DFT results

r²SCAN+U run on Li2NiO3 (#12) finished: average lattice thermal conductivity of the isotopically pure crystal at room temperature (BTE, r2SCAN+U) = 12.63 W/mK
r²SCAN+U run on AuCo2LiO4 (#164), temperature: 300 finished: average lattice thermal conductivity of the isotopically pure crystal at room temperature (BTE, r2SCAN+U) = 30.55 W/mK, mode-averaged phonon linewidth normalized by frequency at room temperature in r2SCAN with a Hubbard U correction = 1.0 %, coherence fraction κC/κL at room temperature (r2SCAN+U, BTE) = 1 %, four-phonon scattering fraction for heat-carrying modes at room temperature from the Boltzmann transport equation with r2SCAN+U = 13 %, thermal-conductivity-weighted median phonon mean free path Λ50 at room temperature (Boltzmann transport, r2SCAN with Hubbard U) = 33.9 nm